1. the reaction NbCp2* + H* → Nb(Cp)* + CpH* on Si-terminated NbSi2(10-12): harmonic transition-state theory on r2SCAN+rVV10//rev-vdW-DF2 (remark: the same calculation in rev-vdW-DF2 missed its lab check on barriers; an adsorbate's ring lies on the surface, and has nearly left its metal; a lower path, on which other bonds change too, may exist; the barrier may be far too high, as the path may not begin at the reactant's lowest pose; the path's real top is probably higher; only an estimate, as no saddle converged) log10 of the forward rate coefficient in s⁻¹ per surface site at 200 °C, for unit coverages of the reactants -5.9, log10 of the forward rate coefficient in s⁻¹ per surface site at 300 °C, for unit coverages of the reactants -2.5, log10 of the forward rate coefficient in s⁻¹ per surface site at 400 °C, for unit coverages of the reactants -0.1
2. reaction IrCl(CO)3* → Ir(CO)3* + Cl* on Si-terminated IrSi(011) (axes b < a < c) precovered with 7.6 CH3 per nm², simulation cell of 1.57 nm² in the surface plane: harmonic transition-state theory on RPBE//rev-vdW-DF2 (remark: an adsorbed state may be short-lived; the saddle has no imaginary mode on a rigid slab; the surface itself rearranges; the layer rearranges into a higher form than its reference, and a lower one may exist; may be too fast, as any rise to the separated fragments isn't counted; the reactant is unbound in this method, so this means little) decadic logarithm of the forward rate coefficient in s⁻¹ at 200 °C -25.0, decadic logarithm of the forward rate coefficient in s⁻¹ at 300 °C -19.1, decadic logarithm of the forward rate coefficient in s⁻¹ at 400 °C -15.0
3. the reaction SiH3CH3* → SiH2CH3* + H* on Co/Si-terminated CoSi(100) precovered with 3.4 CH2CHCH2 per nm², 1.17 nm² cell: harmonic transition-state theory on optB88-vdW//rev-vdW-DF2 (remark: the same calculation in rev-vdW-DF2 missed its lab check on clean surfaces' barriers; the layer rearranges into a higher form than its reference, and a lower one may exist; the barrier may be too high, as the path starts above the reactants' lowest state) decadic logarithm of the forward rate coefficient in s⁻¹ at 200 °C 9.0, decadic logarithm of the forward rate coefficient in s⁻¹ at 300 °C 9.7, decadic logarithm of the forward rate coefficient in s⁻¹ at 400 °C 10.2, lg(k_rev/s⁻¹) at 300 °C, site-normalised, unit coverages 10.4
4. the reaction MoH2Cp2* → MoH2(Cp)* + (Cp)* on Mo(110) precovered with 4.6 NH per nm², 1.75 nm² cell: harmonic transition-state theory on rev-vdW-DF2 (remark: this method missed its lab check on clean surfaces' barriers; an adsorbate's ring lies on the surface, and has nearly left its metal; may be too fast, as any rise to the separated fragments isn't counted) decadic logarithm of the forward rate coefficient in s⁻¹ at 200 °C 8.8, decadic logarithm of the forward rate coefficient in s⁻¹ at 300 °C 9.6, decadic logarithm of the forward rate coefficient in s⁻¹ at 400 °C 10.1
5. decomposition of adsorbed CCHCC to adsorbed CHC and adsorbed C2 on the Ir(100) surface: harmonic transition-state theory on rev-vdW-DF2 (remark: this method missed its lab check on barriers) decadic logarithm of the forward rate coefficient in s⁻¹ at 200 °C -1.6, decadic logarithm of the forward rate coefficient in s⁻¹ at 300 °C 1.1, decadic logarithm of the forward rate coefficient in s⁻¹ at 400 °C 2.9, lg(k_rev/s⁻¹) at 300 °C, site-normalised, unit coverages 1.3
6. Ni(N,N'-diisopropylacetamidinate)2* → Ni(CH3CH(CH2)NC(CH3)NCH(CH3)CH3)(N,N'-diisopropylacetamidinate)* + H* on Al/Ni-terminated NiAl(110) precovered with 1.8 CH3CH(CH2)CH3 per nm², 1.64 nm² cell, iPr-amd: N,N'-diisopropylacetamidinate: harmonic transition-state theory on optB88-vdW//rev-vdW-DF2 (remark: the same calculation in rev-vdW-DF2 missed its lab check on clean surfaces' barriers; may be too fast, as any rise to the separated fragments isn't counted) decadic logarithm of the forward rate coefficient in s⁻¹ at 200 °C 2.0, decadic logarithm of the forward rate coefficient in s⁻¹ at 300 °C 3.9, decadic logarithm of the forward rate coefficient in s⁻¹ at 400 °C 5.3
7. the reaction Si2H6* → SiH3SiH2* + H* on Si-terminated TaSi2(10-12) precovered with 7.9 CH3 per nm², 1.53 nm² cell: harmonic transition-state theory on r2SCAN+rVV10//rev-vdW-DF2 (remark: the same calculation in rev-vdW-DF2 missed its lab check on clean surfaces' barriers; the surface itself rearranges; an adsorbed state may be short-lived; it may split as it lands; the layer has a lower arrangement that the search missed; the layer rearranges into a higher form than its reference, and a lower one may exist; the barrier may be too low, as DFT didn't follow the whole path) decadic logarithm of the forward rate coefficient in s⁻¹ at 200 °C 9.7, decadic logarithm of the forward rate coefficient in s⁻¹ at 300 °C 9.8, decadic logarithm of the forward rate coefficient in s⁻¹ at 400 °C 9.8
8. the reaction SiHOC(CH3)(CHC(CH3)(O))* → acac* + SiH* on Rh(100), acac: acetylacetonate: harmonic transition-state theory on rev-vdW-DF2 (remark: this method missed its lab check on barriers; the barrier may be too low, as DFT didn't follow the whole path) decadic logarithm of the forward rate coefficient in s⁻¹ at 200 °C 9.0, decadic logarithm of the forward rate coefficient in s⁻¹ at 300 °C 9.6, decadic logarithm of the forward rate coefficient in s⁻¹ at 400 °C 10.1, lg(k_rev/s⁻¹) at 300 °C, site-normalised, unit coverages 6.3